First-principles data

vacant O site near the boundary between non-crystalline SiO2 and non-crystalline InGaZnO4, 3.1 Å into the a-InGaZnO4 from interface 2 by HISS (remark: one site in one model; a metastable level in HSE06; the glass itself may hold the carrier; the same calculation in HSE06 missed its lab check) -> thermodynamic transition level ε(+1/0) relative to the valence band maximum of amorphous InGaZnO4 2.82 eV
vacant O site near the boundary between non-crystalline Al2O3 and non-crystalline InGaZnO4, 5.1 Å into the a-Al2O3 from interface 2 by HISS (remark: one site in one model; one charge is only metastable; the same calculation in HSE06 missed its lab check) -> thermodynamic transition level ε(+1/0) relative to the valence band maximum of amorphous InGaZnO4 3.79 eV